Calculated properties

GeO2 [Pa-3], (001) surface, 7.1 Å film by PBEsol+D3 (remark: doubtful: it includes the strain energy of another functional's geometry) -> surface energy γ 1.81 J/m^2
NbSi3C4 [P3m1, #156], (11-20) surface plane, 6.3 Å thick film by PBEsol -> surface energy γ 2.30 J/m^2